[PBEsol on r2SCAN+rVV10 geometries] a shorted capacitor of polar (Pca21) Hf0.5Zr0.5O2 (001) between Mo(110) electrodes, 8 cation planes thick, ordered alloy, bcc Mo strained to fit the film, abrupt single-domain model, polarization counted from cubic fluorite, with 1/6 O removed for each outermost cation at its top interface, polarized away from the top interface (remark: not checked against measurements): out-of-plane electric field in the film (negative if it opposes the polarization) = -1.4 MV/cm
[PBEsol (partly with r2SCAN force constants) + T-matrix and Boltzmann transport] 3C-SiC (F-43m), Be on Si's site, charge -2, no free-carrier scattering, 1e20 defects/cm³ (remark: the same calculation in r2SCAN missed its lab check on dopants that give free carriers; the change in the bonds probably reaches beyond the atoms calculated): lattice thermal conductivity at 300 K (with only the defect's mass change) = 396 W/(m K)